crystal; symmetry; theory; remark; result
trigonal KAgIrF6; P312, no. 149; DFT (r2SCAN); -; "F 2p orbital occupancy per atom 5.6; occupied F 2p band center relative to the valence band maximum -4.66 eV"
monoclinic Rb2UI6; P21/c, no. 14; r²SCAN+U; -; computed bandgap 1.57 eV
Rb2ZnTiS4; Fddd; r²SCAN+rVV10; -; E_form -1.45 eV atom⁻¹
monoclinic CuMgMn3O8; C2/m, no. 12; r²SCAN+U; -; "convex hull distance ΔE_hull 57 meV/atom; theoretical density 4.43 g/cm^3"
cubic Cu3Co4O12; Im-3, no. 204; r²SCAN+U; -; "real part ε1 of the complex permittivity for 633 nm light 11; Im(ε) at 633 nm 7.2"
orthorhombic ZrCoSi2; Immm, no. 71; DFT (r2SCAN); -; "elastic constant C11 295 GPa; elastic constant C12 77.7 GPa; elastic constant C13 135 GPa; elastic constant C22 348 GPa; elastic constant C23 85.7 GPa; elastic constant C33 273 GPa"
hexagonal Ti2CTe; P63/mmc, no. 194; DFT (r2SCAN); -; "imaginary part of the interband dielectric function at 3 eV 10; imaginary part of the interband dielectric function at 5 eV 13"
monoclinic BaMn2O(PO4)2; C2, no. 5; r²SCAN+U shifted to the HSE06 gap; -; "RI (long-wavelength limit) 1.79; high-frequency dielectric constant 3.22; refractive index n (λ = 589 nm) 1.84; long-wavelength birefringence 0.119; birefringence (λ = 589 nm) 0.134; Abbe number Vd 23"
rhombohedral Ce8C3O4N; R-3m, no. 166; DFT (r2SCAN); -; "average Bader volume of Ce 18.9 Å³; average Bader volume of C 16.7 Å³; average Bader volume of O 13.1 Å³; average Bader volume of N 14.8 Å³"
orthorhombic SrNi5Sb2; Immm, no. 71; DFT (r2SCAN); -; "imaginary part of the interband dielectric function at 0.5 eV 80; imaginary part of the interband dielectric function at 0.75 eV 53; imaginary part of the interband dielectric function at 1 eV 35; imaginary part of the interband dielectric function at 1.25 eV 25; imaginary part of the interband dielectric function at 1.5 eV 18; imaginary part of the interband dielectric function at 2 eV 11"
orthorhombic NpSiH; Cmcm, no. 63; DFT (r2SCAN); -; "distance between the nearest neptunium and hydrogen atoms 2.31 Å; shortest Si–Si bond length 2.39 Å"
tetragonal AgPdAuF6; P42nm, no. 102; hybrid DFT (HSE06); -; "computed smallest direct band-gap energy Eg,dir 1.23 eV; computed band gap with SOC 1.05 eV; computed lowest direct bandgap including spin-orbit interaction 1.07 eV"
monoclinic Zr4CS5; C2/m, no. 12; DFT (r2SCAN); -; "L* value 69; CIE a* 2; CIELAB yellow-blue coordinate b* 4; C* 5"
Rb2SeS3; C2/c; hybrid DFT (HSE06); -; computed bandgap 1.74 eV
orthorhombic Sb(SeH)Se; Pnma, no. 62; r²SCAN+rVV10; -; computed bandgap 1.54 eV
orthorhombic Sc6RhZn2; Immm, no. 71; DFT (r2SCAN); -; "unscreened plasma energy of the conduction electrons 1.64 eV; lowest bare plasma energy over all polarisations 1.39 eV; first (lowest) plasmon energy 12.99 eV; localised surface plasmon Q factor (−ε1/ε2) for 633 nm light 0.15; solar absorptivity of the opaque material 43 %; light transmittance τv of a 10 nm layer 27 %"
rhombohedral CsBiSe2; R-3m, no. 166; r²SCAN+rVV10; -; "electron eff. mass (ab plane) 0.16 m_0; effective electron mass in the c direction 1.2 m_0"
orthorhombic Sr3Sn2O7; Cmcm, no. 63; r²SCAN + SOC; -; "hole-band spin splitting 0.00 meV; α (VB spin splitting) 0.00 eV Å; magnitude of the conduction-band spin splitting 0.00 meV; spin-splitting strength α in the conduction band 0.00 eV Å"
orthorhombic YFe6Ga6; Immm, no. 71; DFT (r2SCAN); -; "logarithmic derivative of the magnetic moment with respect to volume 1.19; bulk modulus B 121 GPa"
ScPdPtGa; F-43m; DFT (r2SCAN); -; "reflectance at 450 nm 33 %; reflectance at 550 nm 42 %; reflectance at 633 nm 61 %; reflectance at 650 nm 62 %"
Er(OH)2Cl; P21/m; r²SCAN+rVV10; -; bulk modulus B 57.8 GPa
monoclinic Y2Si; C2/m, no. 12; DFT (r2SCAN); -; compression modulus 62 GPa
rhombohedral Sc4Ru2PtSn; R-3m, no. 166; DFT (r2SCAN); -; DOS at EF with SOC 0.38 per eV per atom
NaTl2AgI4; P2/m; hybrid DFT (HSE06); -; "computed smallest direct band-gap energy Eg,dir 2.85 eV; computed band gap with SOC 2.50 eV; computed lowest direct bandgap including spin-orbit interaction 2.58 eV"
orthorhombic SrRu2Ga3; Cmcm, no. 63; DFT (r2SCAN); -; "reflectance at 450 nm 36 %; reflectance at 550 nm 49 %; reflectance at 633 nm 57 %; reflectance at 650 nm 59 %"
orthorhombic Ca2Pd3; Immm, no. 71; DFT (r2SCAN); -; "average partial charge on calcium by Bader partitioning 1.37 e; average partial charge on palladium by Bader partitioning -0.92 e"
Pr2Re3B6; C2/c; DFT (r2SCAN); -; "elastic shear modulus 126 GPa; E-modulus 319 GPa; Poisson's ratio σ 0.26; theoretical density 10.9 g/cm^3; bulk modulus B 222 GPa; Ranganathan–Ostoja-Starzewski anisotropy index 0.12"
orthorhombic La2CuTe; Cmcm, no. 63; r²SCAN+rVV10; metallic, and in good metals electrons carry most of the heat; "Pugh's ratio B/G 2.39; longitudinal speed of sound 3.61 km/s; vt 1.87 km/s; average sound velocity 2.10 km/s; Debye temperature (ΘD) 203 K; κ_min 0.43 W/m-K"
monoclinic Tl2AgSbCl6; P21/c, no. 14; r²SCAN+rVV10; -; "Tl 6s orbital occupancy per atom 2.0; occupied Tl 6s band center relative to the valence band maximum -4.11 eV; Tl 6p orbital occupancy per atom 0.7; Ag 4d orbital occupancy per atom 9.9; occupied Ag 4d band center relative to the valence band maximum -2.57 eV; Sb 5s orbital occupancy per atom 2.0"
trigonal KTlUCl6; P-31c, no. 163; hybrid DFT (HSE06); -; highest U on-site moment magnitude within atom-centered spheres 1.88 μ_B
hexagonal Ca3NiIn3Si2; P-62m, no. 189; DFT (r2SCAN); -; "zz component of the Ca electric-field-gradient tensor in its principal axis system -0.90 ×10²¹ V/m²; calcium electric field gradient (EFG) asymmetry parameter 0.09; size of the Ca NMR quadrupolar coupling CQ 0.892 MHz; highest nuclear quadrupole resonance frequency of calcium 0.191 MHz; zz component of the Ni electric-field-gradient tensor in its principal axis system 5.17 ×10²¹ V/m²; nickel electric field gradient (EFG) asymmetry parameter 0.00"
hexagonal CaLaAg; P-62m, no. 189; DFT (r2SCAN); -; "average Bader volume of Ca 17.0 Å³; average Bader volume of La 35.0 Å³; average Bader volume of Ag 41.6 Å³"